Calculated properties

1. (101) La2Au2Al surface (P4/mbm), 10.8 Å thick layer: optB88-vdW (remark: doubtful: it includes the strain energy of another functional's geometry) surface energy 1.30 J/m2
2. (110) thortveitite-type calcium pyroarsenate surface (C2/m), 11.1 Å thick layer: MACE-MPA-0+D3(BJ) (machine-learned potential) (remark: doubtful: the cells may differ in a second way, such as a distortion that only some of them made, so their differences needn't come from the stated change) surface energy 0.77 J/m2
3. (101) Zr4RuRh surface (P4/mmm), 15.6 Å thick layer: PET-OMAD-S (machine-learned potential) surface energy 1.97 J/m2
4. (11-20) Hg2Zn3Te5 surface (R3m), 6.6 Å thick layer: PET-OMAD-S (machine-learned potential) surface energy 0.24 J/m2
5. (311) Pd3In surface (Pm-3m), 6.0 Å thick layer: HISS (remark: doubtful: it includes the strain energy of another functional's geometry) surface energy 1.37 J/m2
6. (100) SrAu2Ag2 surface (I4/mmm), 8.3 Å thick layer: DFT (r2SCAN) surface energy 0.89 J/m2
7. (010) Ti3B4 surface (Immm), 4.8 Å thick layer: PET-OMAD-S (machine-learned potential) surface energy 3.60 J/m2
8. SrCuCrAs2 (I-4m2), (100) surface, 4.0 Å film: hybrid DFT (HSE06) (remark: doubtful: it includes the strain energy of another functional's geometry) surface energy 0.64 J/m2
9. BaCoSi2 (Pmmn), (100) surface, 3.9 Å film: SevenNet-0 (machine-learned potential) surface energy 0.84 J/m2
10. (100) Fe3Pt4Ni2 surface (C2/m), 7.8 Å thick layer: r2SCAN+rVV10 (remark: doubtful: it includes the strain energy of another functional's geometry) surface energy 2.49 J/m2
11. (110) MgIr2In surface (Fm-3m), 8.9 Å thick layer: MACE-MPA-0 (machine-learned potential) surface energy 1.55 J/m2
12. (100) SrRu2GeAs surface (I4mm), 8.5 Å thick layer: DFT (LDA) (remark: doubtful: it includes the strain energy of another functional's geometry) surface energy 1.79 J/m2